First-principles data

| crystal | system | theory | remark | N 1s binding energy shift relative to N bonded to 2 H and C in gas-phase aniline [eV] | initial-state part of the N 1s shift (relative to N bonded to 2 H and C in gaseous aniline) [eV] | final-state (screening) part of the N 1s shift (relative to N bonded to 2 H and C in gaseous aniline) [eV] |
|---|---|---|---|---|---|---|
| OH-terminated α-cristobalite SiO₂(101) bearing 4.9 single Si–OH groups per square nanometer | N atom (in C6H6N; bonded to H and C, and to Si of the surface) of the adsorbed product of the step OH* + aniline → NHPh* + H2O, coverage 0.61 per nm² | r²SCAN ΔSCF on r²SCAN+rVV10 geometries | not checked against measurements; the product may have lower forms | -0.93 | 0.33 | -1.26 |